Computed values

Compound & Case & Method & Remark & IS energy vs. isolated neutral passivated site + NH$_{3}$(g) [eV] & Transition-state energy E$_{TS}$ referenced to the isolated neutral passivated dangling bond and NH$_{3}$(g) [eV] & Energy of the reaction end point, taking the isolated charge-neutral passivated site plus NH$_{3}$(g) as zero [eV] \\
\hline
SiO2 on Si0.75Ge0.25(001) strained to Si & Si dangling bond (backed by two Si and one Ge, a model of the Pb1 centre) near the interface, 1.0 Å into the Si0.75Ge0.25 from interface 1, total charge 0, reaction: Si-H + NH3 → Si-NH2 + H2 & r2SCAN+rVV10 & one path at one site in one model; the bonds that change differ from those named; an end point may not be fully relaxed; not checked against measurements & -0.44 & 1.42 & -0.28 \\